DFT results

Within DFT-r2SCAN, a (0 1 0)-oriented surface of monoclinic Sr₄Ni₃O₁₀ in P2₁/c (on: anion) is found to have a ΔE_H* (anion site) of -2.47 eV.
The (010) surface of PbZr2O6 in Pc was studied in DFT-r2SCAN, where its ΔE_H* (anion site) equals -1.74 eV.
Within DFT-r2SCAN, a (101̄1)-oriented surface of hexagonal Ba₅Nb₃O₁₃ in P6₃/m (on: anion) is found to have a ΔE_H* (anion site) of -2.69 eV.
Within r2SCAN+U with 0.5 eV on Ni, a (1 0 0)-oriented surface of orthorhombic NiTi₃O₈ in Cmmm (on: anion, u: Ni 0.5) is found to have a ΔE_H* (anion site) of -2.67 eV.
Within r2SCAN+U, a (1 2 0)-oriented surface of orthorhombic perovskite CaVO₃ (on: anion) is found to have a ΔE_H* (anion site) of -0.64 eV.
A (1 1 2)-oriented surface of monoclinic Lu₂MgNiO₆ in P2₁/c (on: anion) was studied in r2SCAN+U, where its ΔE_H* (anion site) equals -2.69 eV.
Within r2SCAN+U, a (0 1 0)-oriented surface of monoclinic La₂NiGaO₆ in P2₁/c (on: anion) is found to have a ΔE_H* (anion site) of -2.17 eV.
A (1 0 1̄)-oriented surface of monoclinic CmTi₂O₆ in C2/m (on: anion) was studied in r2SCAN+U, where its ΔE_H* (anion site) equals -2.02 eV.
Within r2SCAN+U, a (0 0 1)-oriented surface of monoclinic NiCr₂O₇ (nickel(II) dichromate) in P2₁ (on: anion) is found to have a ΔE_H* (anion site) of -1.00 eV.
The (100) surface of Li2PbMgSn2O8 in P43212 (on: anion) was studied in DFT-r2SCAN, where its ΔE_H* (anion site) equals -1.69 eV.
Within DFT-r2SCAN, a (0 1 0)-oriented surface of columbite-type zinc metavanadate is found to have a ΔE_H* (anion site) of -0.67 eV.
A (0 1 3)-oriented surface of monoclinic Y₂MoO₆ in P2/c (on: anion, u: Mo 0) was studied in r2SCAN+U with 0 eV on Mo, where its ΔE_H* (anion site) equals -1.48 eV.
The (110) surface of Ge2MoO6 in C2/c was studied in r2SCAN+U, where its ΔE_H* (anion site) equals -0.95 eV.
The (110) surface of Y6CoV5O24 in F222 (on: anion) was studied in r2SCAN+U, where its ΔE_H* (anion site) equals -2.47 eV.
A (0 1 0)-oriented surface of monoclinic PbZrO₄ in P2/c (on: anion) was studied in DFT-r2SCAN, where its ΔE_H* (anion site) equals -1.68 eV.
Within r2SCAN+U, the (010) surface of KCo2O4 in Pmmn (on: anion) is found to have a ΔE_H* (anion site) of -0.91 eV.